* wurtzite AlN in P63mc, O on N's site next to Ti on Al's site, charge -1, spin 3/2, about C1 symmetry, nucleus: Al with 3 N at 1.90 to 1.95 Å and 1 O at 1.91 Å, 2.85 Å from the atom with the most spin: PBEsol on HSE06 geometries ²⁷Al C_Q 6.03 MHz, site spin magnetisation (Voronoi-cell integration) 0.189 electrons
* Si(100)-(2×1):H,OH with one of each on every dimer and all OH along the same edge of the row, Cl atom (in Cl2S, which has no bond to the surface; bonded to S; one of 2 alike) of reacted SOCl2 (split into Cl2S (with no bond to the surface) and O (on Si)), adsorbed at a surface density of 0.85 × 10¹⁴ per cm²: r2SCAN ΔSCF on r2SCAN+rVV10 geometries (remark: not checked against measurements; the surface is metastable, as it has a lower form; other products may be lower) Cl 2p3/2 binding-energy shift excluding final-state relaxation, relative to Cl bound to S in gaseous SOCl2 -0.27 eV
* W-doped α-Ga2O3 (space group R-3c), 1.56% W on the Ga sublattice, 6.5×10²⁰ cm⁻³, without spin-orbit coupling, periodic arrangement of neutral dopant atoms, undoped bulk r2SCAN cell dimensions: TASK on r2SCAN geometries (remark: not checked against measurements) doping-induced valence band edge shift (aligned at the host cores) -0.015 eV, Bloch character retained by the valence band edge 98 %, W share of the VB edge 0.1 %, energy of the minority-spin valence band edge relative to the majority-spin edge 0.004 eV, change in CBM energy due to doping, with the host atom cores as reference 0.042 eV, retained spectral weight at the conduction band minimum (CBM) 99 %
* reactant complex (RC) for RhCl(PF3)2 + CH3CH(CH3)OH → Rh(CH3CH(CH3)O)(PF3)2 + HCl (protolysis, gas phase), S = 0: r2SCAN-D4//ωB97X-D3(BJ) (remark: not checked against measurements) H − H(separated reactants) at 298 K -122.9 kJ mol⁻¹
* one Br atom on free-standing graphene with a divacancy: transition-state theory on rev-vdW-DF2 on r2SCAN+rVV10 geometries (remark: not checked against measurements; bonds of the sheet break open; the atom probably desorbs more easily than it passes; rough, by a factor of ten or more; no tunnelling) log10 of the hopping rate in 1/s over the barrier through the sheet, from the landing position at 25 °C -27.1, log10 of the hopping rate in 1/s over the barrier through the sheet, from the landing position at 400 °C -5.5
* bixbyite In2O3, Rh at the In position, 6-coordinate In site, mean In–O bond length 2.18 Å, spin-only moments 2 μB (charge +2) and 1 μB (charge +1): HSE06 + one-dimensional multiphonon theory (remark: the carrier changes its orbital on the way; from an extrapolated curve; other routes probably dominate; such values missed their lab check badly, and real capture can be far faster) direct non-radiative multiphonon capture cross-section for electrons at 300 K, defect initially in charge state +2 4.8e-20 cm², direct non-radiative multiphonon capture cross-section for electrons at 150 K, defect initially in charge state +2 7.9e-21 cm², direct non-radiative multiphonon capture cross-section for electrons at 450 K, defect initially in charge state +2 2.8e-19 cm², electron capture coefficient C_n at 300 K by direct multiphonon capture, initial charge state +2 1.2e-12 cm³/s, E_σ for electron capture near 300 K, initial charge state q = +2 0.10 eV
* ZrSi2 in Cmcm, Pt at the Zr position: optB86b-vdW on r2SCAN geometries (remark: not checked against measurements) heat of solution of platinum (references: bulk Pt and bulk Zr) 2.52 eV
* extra tungsten atom in a borosilicate glass with four B to 15 Si atoms, for q = 0, averaged over cells with only the lowest-energy site of each counted: r2SCAN (remark: not checked against measurements; the glass is a bond-switching model) solution energy relative to bulk W 5.37 eV, insertion energy relative to an isolated W atom -2.55 eV
* quartz (SiO2) in P3221, N at the O position adjacent to the F interstitial, total magnetization (μB): 0 for q = 0, 1 for q = -1: DD-r2SCAN (remark: a lower electronic state was found; such values missed their lab check) reorganization energy in charge state 0, from the optimized geometry of charge state -1 4.03 eV
* aqueous-phase reaction SiH2(GeH3)-OH + OH⁻ breaking the Si-O bond (cluster model of SiGe), associative attack at 1 molar etchant, with 3 more water molecules included explicitly: LC-ωPBE-D3(BJ)/SMD//B3LYP-D4 (remark: this method missed its lab check; the change with temperature is unreliable) decadic logarithm of the Eyring–Polanyi rate per bond in s⁻¹ at 80 °C with etchant at 1 mol dm⁻³ 3.7
* hydroxylated rutile SnO2 (110) surface with terminal and bridging OH densities of 4.7 and 4.7 nm⁻² respectively, reaction O-H* + ZnMe2 → O-ZnMe* + CH4 (first ligand exchange), cell cross-section 1.29 nm² parallel to the surface: r2SCAN+rVV10 (remark: sensitive to the slab's thickness) ZPE shift of the forward reaction barrier, from the adsorbed state -0.12 eV, zero-point correction to E_TS, with the separated reactants as the zero of energy -0.08 eV, zero-point correction to E_ads before reaction 0.04 eV, ΔZPE of reaction (separated reactants → separated products) -0.01 eV
* S at the Ru(0001)/bilayer graphene coincidence interface, lowest-energy site, 1 solute per 0.82 nm², 13:16 surface-cell match, 13.9° rotation, graphene strained -1% and -1%: r2SCAN+rVV10 (remark: an idealized interface, with no sites tried inside the graphene) nearest Ru neighbor distance of the S solute 2.37 angstrom, nearest C neighbor distance of the S solute 3.21 angstrom, Bader charge on the S solute atom -0.59 e, Voronoi volume V_V of solute S 14.8 Å³
* non-crystalline In–Ga–Zn oxide with [In]:[Ga]:[Zn] = 5:1:6, O atom (neighbours Ga at 2.07 Å (which has 4 O), In at 2.16 Å (4 O), In at 2.18 Å (5 O), Zn at 2.18 Å (5 O); 2.15 Å from the defect) at an O vacancy (charge 0; the missing O was bonded to 2 In and 1 Ga; nearest metals In at 1.6 Å, Ga at 1.7 Å, In at 2.4 Å, Zn at 3.3 Å and In at 3.6 Å), 1 eV smearing, energy calibration from the experimental ZnO peak position: r2SCAN with half a core hole (remark: such values missed their lab check; a learned potential made the glass; it may ionize in a larger cell) oxygen K-edge XAS onset (0.25 Mb cross-section threshold) 530.79 eV, normalized first moment of the O K-edge XAS spectrum over 528–548 eV 538.10 eV, O K-edge XAS peak position (1st of 5 peaks) 532.6 eV, photon energy of O K-edge absorption peak 2 of 5 534.5 eV, O K-edge absorption peak energy (3rd of 5 peaks) 537.2 eV, energy of the 4th of 5 peaks in the oxygen K-edge X-ray absorption spectrum 541.1 eV
* Al(111) (clean surface), surface Al atom (bonded to 7 Al, and to N of the adsorbate; 0.3 Å above the adsorbate-free surface's top heavy atom) beside intact adsorbed N2H4, adsorbed at a surface density of 0.91 × 10¹⁴ per cm²: r2SCAN on r2SCAN+rVV10 geometries Bader charge on Al in the ground state 0.60 e, QTAIM charge of Al in the presence of the core hole, including the hole's charge -0.69 e
* TiSi in Pnma, Ge at the Ti position: PBEsol on r2SCAN geometries (remark: not checked against measurements) heat of solution of germanium (references: bulk Ge and bulk Ti) 4.03 eV
* amorphous phase of GeS2, reaction S-S + HBr → S-Br + H-S of one molecule with one S-S bond, at one 2.06 Å bond picked as typical, with the attacked S bonded to 1 S and 1 Ge, and the leaving S to 1 S and 1 Ge at an angle of 102° to the bond, at the transition state: r2SCAN+rVV10 (remark: a learned potential made the glass; the highest of 2 saddles; a higher saddle may lie on the way) Bader charge on the attacked S atom -0.20 e, net Bader charge on the departing S 0.00 e, Bader effective charge of the Br atom originating from the molecule -0.63 e, net Bader charge on the transferring H 0.10 e
* GaN, Ca at the Ga position adjacent to S at the N position, charge 0, atom: S with 3 Ga at 2.23 Å and 1 Ca at 2.53 Å, part of the defect: r2SCAN ΔSCF (remark: such values missed their lab check, which had only other elements) S 2p core-level binding energy shift relative to substitutional S on the N site in charge state +1 -0.77 eV, initial-state S 2p binding-energy shift with respect to the S_N defect with charge +1 -0.87 eV, final-state contribution to the S 2p core-level shift relative to S on the N site in charge state +1 0.10 eV
* hydroxylated monoclinic-phase HfO2 (001), bridging OH density 7.6 per nm², ordered monolayer of the silanetriol C10H7F17O3Si (O-H* + R-Si(OH)3 → O-Si(OH)2R* + H2O, R = 1H,1H,2H,2H-perfluorodecyl), Γ = 3.79 molecules nm⁻², 1/cell: r2SCAN+rVV10 on rev-vdW-DF2 geometries (remark: not checked against measurements; the silanes aren't cross-linked) average reaction energy per adsorbate (uncoated surface and gas as reference, negative = favourable) -2.10 eV
* Si(SiH3)2F-SiH3 silicon model cluster with its Si-Si bond oxidized by H2O2 + F⁻ in aqueous solution, 3 extra waters included explicitly, relative to the preassociated etchant at 1 M, multistep oxidation path: ωB97M-V/SMD//B3LYP-D4 (remark: this method missed its lab check) reactant-complex free energy at 25 °C, referenced to the free reactants -2.9 kJ mol⁻¹, activation free energy ΔG‡ from the isolated reactants to TS1 at 25 °C (H transfer with formation of the Si-O bond) 22.5 kJ mol⁻¹, Gibbs free energy of the intermediate (adduct) relative to the separated reactants at 25 °C 18.9 kJ mol⁻¹, ΔG(isolated reactants → TS2) at 25 °C (Si-O formation, Si-Si and O-O cleavage and 2 H transfers in TS2) 47.2 kJ mol⁻¹, ΔG_PC relative to isolated reactants (T = 25 °C) -529.3 kJ mol⁻¹
* aqueous reaction in which Cl2 oxidizes the germanium cluster model GeH(GeH3)2-H at its Ge–H bond, +3 explicit H2O, 1 M etchant, 1-step oxidation: ωB97M-V/SMD//B3LYP-D4 (remark: this method missed its lab check; rough, as its top isn't a saddle; ωB97M-V's barriers for Ge and SiGe are far above those from measured etch rates) contribution of the gas-phase electronic energy to Δ‡G at T = 25 °C 8.7 kJ mol⁻¹, continuum solvation contribution to the Gibbs energy of activation at 25 °C -29.5 kJ mol⁻¹, ΔZPE‡ at 25 °C -1.4 kJ mol⁻¹, thermal enthalpy term in the activation free energy at 25 °C 5.1 kJ mol⁻¹, ΔG‡ − ΔH‡ at 25 °C (entropic term, −TΔS‡) 40.9 kJ mol⁻¹
* polar orthorhombic (Pca21) Hf0.5Zr0.5O2 with Sr on 3.12% of the cation sites and compensating vacancies on 1.56% of the O sites, clamped to the polar phase's (001) plane at +1% biaxial strain, in its own lowest orientation, one quasi-random Zr16Hf15SrO63 cell: LDA (remark: not checked against measurements) calculated band gap E_g (counting any defect levels) 3.58 eV
* Ni2Al3 in P-3m1, Be diffusion via vacancies, substitutional on the Ni site, paired with a Ni vacancy, chemical potentials limited by the elemental phases or spontaneous vacancy formation, competing compounds neglected: r2SCAN (remark: this method missed its lab check; the whole cell distorts, so it may depend on the cell's size; an upper bound; diffusion in real samples may be far faster) activation energy of diffusion with equilibrium vacancies, Ni-rich 4.77 eV, activation energy of diffusion with equilibrium vacancies, Al-rich 3.18 eV
* O_i defect in amorphous In-Ga-Zn oxide, cation ratio In:Ga:Zn = 5:1:3, where the defect of charge 0 is a peroxide species, first O coordinated to Zn at 2.03 Å and In at 2.18 and 2.65 Å, second to In at 2.10 and 2.16 Å: HISS (remark: a learned potential made the glass; not checked against measurements, and a related check on crystals missed; a single hole may be bound too weakly; one site in one model) E_c − ε(0/-1) 0.96 eV
* non-polar orthorhombic (Pbcn) HfO2 with N on 1.56% of the anion sites and F on 1.56% of the anion sites, fully relaxed Hf32O62NF supercell: r2SCAN+rVV10 Hf effective coordination number 5.8, mean Hf bond length 2.081 angstrom, O effective coordination number 2.9, mean O bond length 2.081 angstrom, N effective coordination number 3.0, mean N bond length 2.020 angstrom
* zinc-blende SiGe in F-43m, interstitial Co, an ordered alloy, charge 0, spin 3/2, about Td symmetry: r2SCAN on HSE06 geometries summed spin population Σρ(Co) 1.83 electrons, summed spin population Σρ(Ge) 0.27 electrons, summed spin population Σρ(Si) 0.89 electrons
* water-induced Hf–O bond scission in aqueous Hf(OH)3-OHf(OH)3 (a molecular model of HfO2), model with 6 extra explicit waters, bond hydrolysis in pure water: PBE0-D3(BJ)/SMD//B3LYP-D4 (remark: this method missed its lab check; the metal has fewer neighbors than in many solids, so may react far more easily than its film; the metal may hold too few waters; ωB97M-V's barriers on metals are below measured ones; forms with a further bridge, which can be much lower, were left out) overall free-energy barrier ΔG‡ (25 °C, largest climb from the reactants or any earlier minimum) 51.5 kJ mol⁻¹, decadic logarithm of the Eyring–Polanyi rate per bond in s⁻¹ at 25 °C in neat water 3.8
* clean In0.5Ga0.5As(110), O atom (bonded to Ru, and to 2 In of the surface) of intact adsorbed RuO4, adsorbed at a surface density of 0.69 × 10¹⁴ per cm²: r2SCAN on r2SCAN+rVV10 geometries (remark: the alloy is an ordered stand-in; a bond of the surface opens) Bader charge on O in the ground state -1.05 e
* Zn monomer at an A step (square microfacet) on Ir(111): transition-state theory on PBEsol with r2SCAN+rVV10's prefactor (remark: the same calculation in r2SCAN+rVV10 missed its lab check on barriers) rate constant k(25 °C) per path for hops along the step's lower edge 110 s⁻¹, rate constant k(100 °C) per path for hops along the step's lower edge 16000 s⁻¹, rate constant k(250 °C) per path for hops along the step's lower edge 4.4e+06 s⁻¹, rate constant k(400 °C) per path for hops along the step's lower edge 1e+08 s⁻¹
* amorphous InGaZnO4 surface with 6.9 OH groups per nm², band of the O-Zn stretch of Zn bonded to two O (mixed with the In-O stretch of O bonded to Ga, In and Zn; one mode per cell) at the reacting site after the step O-H* + O-ZnEt* → (O)2Zn* + C2H6 (earlier: ZnEt2 binds at O-H and loses Et as C2H6), cell covering 1.2 square nanometres: rev-vdW-DF2 (remark: not checked against measurements; one small patch, and a learned potential made the glass; the product may have lower forms) absolute IR intensity A per cell (E-field perpendicular to the surface) 24 km/mol
* ZnO, N at the O position, charge state +1, 2 unpaired electrons, free-carrier scattering neglected, defect concentration 1 × 10²⁰ cm⁻³: HSE06 (partly with r2SCAN force constants) + T-matrix and Boltzmann transport (remark: the same calculation in r2SCAN missed its lab check on dopants that give free carriers; leaves out scattering by the defect's spin or reorientation; from a small supercell, whose images affect the defect strongly) average phonon-defect relaxation rate 1/τ at 1.5 THz, mass mismatch only 0.00064 ns⁻¹, average phonon-defect relaxation rate 1/τ at 2 THz, mass mismatch only 0.0019 ns⁻¹, average phonon-defect relaxation rate 1/τ at 3 THz, mass mismatch only 0.014 ns⁻¹, average phonon-defect relaxation rate 1/τ at 4 THz, mass mismatch only 0.015 ns⁻¹
* elementary step AlCl3* → AlCl2* + Cl* on RuAl(100) (Al termination) with CO pre-adsorbed at 11.2 per nm², 1.07 nm² of surface per periodic cell: optB88-vdW//rev-vdW-DF2 (remark: the same calculation in rev-vdW-DF2 missed its lab check on clean surfaces' barriers; the saddle has no imaginary mode on a rigid slab; the layer rearranges into a higher form than its reference, and a lower one may exist) transition-state level on the energy profile, with the gas-phase reactant as zero 1.47 eV
* Cu2Al3 in P-3m1, N interstitial adjacent to an Al vacancy, vacancy on the 2d Al site, in a hole beside the vacant site: PBEsol + defect scattering theory (remark: not checked against measurements; only metastable, as the same atoms are lower as a pair) direction-averaged residual resistivity per atomic percent in the dilute limit 33.0 μΩ cm per at.%